DFT results

* InGaZnO4 in the amorphous phase, O atom (bonded to 2 Ga and 1 Zn; 2.81 Å from the defect) at interstitial H (charge -1; as H on metal; nearest metals Zn at 1.6 Å, Ga at 1.7 Å, Zn at 3.0 Å, Zn at 3.2 Å and Ga at 3.3 Å): LAK on r2SCAN geometries (remark: such values missed their lab check; a learned potential made the glass; usually not the lowest form at this charge) quadrupole coupling C_Q of ¹⁷O 4.90 MHz